Crystal	Case	Functional	Remark	Vertical emission energy for recombination of a conduction band electron with the defect in charge state +3 [eV]	Vertical photoionization energy for electron emission from charge state +2 [eV]
monoclinic HfO2	iridium in an interstitial position, total magnetization (μB): 0 for q = +3, 1 for q = +2	DD-r²SCAN	a lower electronic state was found; such values missed their lab check	1.69	6.33